Calculations on Mn2Pd (Pnma) with r2SCAN yield a ΔEf of -0.33 eV per atom.
Calculations on NaScHfO4 (Amm2, #38) with r2SCAN yield a magnetic moment of 0.00 μB per atom.
Calculations on LiB3O5 (Cmc2_1, #36) with HSE06 yield a calculated minimum direct energy gap of 9.74 eV. In experiments on LiB3O5 (Pna21), the band gap is 7.75 eV (298 K, direct).
With r2SCAN+U, we obtain for CsCuCrF6 (Imma, #74) a magnetic moment of 0.00 μB per atom.
Calculations on VSBr (Pmmn, #59) (double counting: following, kelvin: 600) with PBEsol+DMFT at 600 K, paramagnetic yield a DMFT gap in the paramagnetic phase of 0.0 eV, a DMFT quasiparticle mass enhancement m*/mb of 4.8, a Sommerfeld coefficient γ per formula unit from DMFT of 70.1 mJ/(mol K²), a maximum single-axis long-lived local moment of the paramagnetic phase from DMFT of 2.0 μ_B and a highest DMFT-calculated instantaneous local moment along the quantization axis of 2.36 μ_B.
Calculations on cobalt blue (CoAl2O4) with r2SCAN yield a crystallographic density Dx of 4.43 g cm⁻³, an E_compound − E_competing phases of -12 meV atom⁻¹ and an atomisation energy per atom of 6.04 eV per atom. When it is measured, the density is 4.5 g/cm³ (spinel, X-ray density).
Calculations on Cu7Mn2O8 (C2/m, #12) with r2SCAN yield a magnetic moment of 0.29 μB per atom.
Calculations on Co3Ge (Fm-3m, #225) with r2SCAN yield a modulus of rigidity (G) of 81 GPa and a Young's modulus of 215 GPa.